Computed values

orthorhombic ZrVSiGe (space group #25) by PBEsol -> volume 15.9 Å³/atom
CoNi3Ge2Si2 (space group Pm), +1.5% biaxial strain in the (001) plane by PBEsol -> volume 12.5 Å³/atom